Calculated properties

When layered hexagonal (held flat) GaN with Er on 8.33% of the cation sites (stress-free, one quasi-random Ga44Er4N48 cell) is calculated with PBEsol (remark: not checked against measurements), the energy above the wurtzite phase is 393.6 meV per formula unit.